First-principles data

* Lu2S2BrI in Pmm2: r2SCAN+rVV10 directionally averaged hole effective mass (harmonic mean) 0.526 mₑ
* As4 Ga3 In4 P3 in R3m: r2SCAN meta-GGA directionally averaged hole effective mass (harmonic mean) 0.112 mₑ
* Ga1 La1 Se2 in Pmc21: HISS directionally averaged hole effective mass (harmonic mean) 0.338 mₑ, Hill-averaged shear modulus G_H 40.65 GPa, Young's modulus (Voigt–Reuss–Hill average) 101.0 GPa, isotropic Poisson ratio (VRH) 0.242, longitudinal acoustic velocity (polycrystalline average) 4.409 km/s, speed of sound (shear waves, polycrystal) 2.572 km/s
* Cd4ZnTe5 in I-4m2: TASK directionally averaged hole effective mass (harmonic mean) 0.269 mₑ
* CdBeZn2S4 in R3m: mTASK directionally averaged hole effective mass (harmonic mean) 0.647 mₑ
* Be1 Cs1 P1 in P-6m2: r2SCAN meta-GGA (remark: doubtful) directionally averaged hole effective mass (harmonic mean) 0.449 mₑ
* Bi1 Cs1 F6 Rb2 in R3: HSEsol (remark: doubtful) directionally averaged hole effective mass (harmonic mean) 3.732 mₑ
* Na1 Se1 Te1 Y1 in I212121: DFT (PBEsol) (remark: doubtful) directionally averaged hole effective mass (harmonic mean) 0.576 mₑ
* MgGa2Se4 in P-42m: SOGGA (remark: doubtful) directionally averaged hole effective mass (harmonic mean) 0.789 mₑ
* Ca5 F4 N4 Sr3 in Cm: SOGGA11 (remark: doubtful) directionally averaged hole effective mass (harmonic mean) 2.604 mₑ
* Ag1 I6 La1 Na2 in R3: AM05 (remark: doubtful) directionally averaged hole effective mass (harmonic mean) 1.564 mₑ
* RbMgInF4 in I4mm: r2SCAN meta-GGA directionally averaged hole effective mass (harmonic mean) 1.067 mₑ
* Ba1 Hf1 Te3 in R-3c: r2SCAN meta-GGA directionally averaged hole effective mass (harmonic mean) 0.131 mₑ
* Se3 Te1 Zn4 in Cm: r2SCAN meta-GGA (remark: doubtful: this method may have relaxed the cell to another structure than the given one) directionally averaged hole effective mass (harmonic mean) 0.437 mₑ, Hill-averaged shear modulus G_H 11.08 GPa, Young's modulus (Voigt–Reuss–Hill average) 27.56 GPa, highest zone-center phonon frequency of the computed cell 247.4 1/cm, mixing energy relative to ZnSe and ZnTe in the I4/m structure 11.04 meV/atom
* Ag2 B1 In1 Se4 in I-4: DFT-LDA directionally averaged hole effective mass (harmonic mean) 0.585 mₑ
* Cd1 Cs1 Li1 Te2 in I-4m2: r2SCAN meta-GGA directionally averaged hole effective mass (harmonic mean) 0.531 mₑ